Calculations on the (001) surface of BaMo2P2 (I4/mmm) (another cut) with GGA-PBE yield a γ_surf of 1.0 J/m².

With r2SCAN+rVV10, we obtain for AlZrTe (No. 129) a cell volume per atom of 22 Å³/atom.

Calculations on CuI doped to 10^20.7 atoms/cm³ with lithium and to 10^19.5 atoms/cm³ with silver (grown at 150 °C, anion share 0.85) with VASP (PBEsol with hybrid band edges) yield a common logarithm of the number of holes per cubic centimeter of 18.61, an acceptor ionisation energy of 0.150 eV, a log10 of the number of compensating elementary charges per cm³ of 15.56, a solid solubility as log10(atoms/cm³) of 21.03 and a supersaturation in energy terms of -0.0280 eV.

With r²SCAN, we obtain for KCdP (P63/mmc) a magnetization M of 0.0 μB/atom.

With our DFT code (r2SCAN), we obtain for Si co-doped with Ga (10^19.1 cm⁻³) and Sn (10^20 cm⁻³) and grown at 900 °C (remark: an upper limit) a log10 of the number of compensating elementary charges per cm³ of 12.

With VASP (PBEsol with hybrid band edges), we obtain for 10^18 cm⁻³ P-doped CdTe from growth at 600 °C and anion share 0.2 a common logarithm of the number of holes per cubic centimeter of 17.27, a log10 of the number of compensating elementary charges per cm³ of 17.86, a solid solubility as log10(atoms/cm³) of 17.62 and a supersaturation in energy terms of 0.105 eV.

With DD-r2SCANH with spin-orbit coupling, we obtain for LiBiO2 (No. 72) a minimum direct energy gap less the fundamental gap with the dielectric-dependent hybrid DD-r²SCANH of 0.01 eV.

Calculations on K(PF6)Kr (No. 216) with r²SCAN yield a magnetization M of 0.0 μB/atom.